PBEsol gives rutile-type TiO$_2$ with 1 Hf substituted for Ti per 8 formula units (commensurately strained (101) thin film on SnO$_2$, film space group P1, in the ideal rutile frame) (remark: not checked against measurements; for one orientation of the dopants; the cell is polar, so this may be a frozen ferroelectric's response; undoped rutile TiO2 comes out much too soft; includes local shifts around the defects) an ionic polarization from formal charges of 7.7 μC/cm².